{"formula": "Sr2SiGeH12", "sg": "R-3m", "xc": "DD-RSH-CAM", "theoretical energy band gap [eV]": 2.64}
{"formula": "Zr2FeSi2", "sg": "C2/m", "case": "-0.5% uniaxial strain along [001]", "xc": "HSE06", "theoretical energy band gap [eV]": 0.00}
{"formula": "ScGe2SbTe5", "sg": "P3m1, no. 156", "xc": "M11", "theoretical energy band gap [eV]": 3.83}
{"formula": "B6NP5", "sg": "Pmm2", "case": "-1.5% biaxial strain in the (001) plane", "xc": "r2SCAN", "theoretical energy band gap [eV]": 1.20}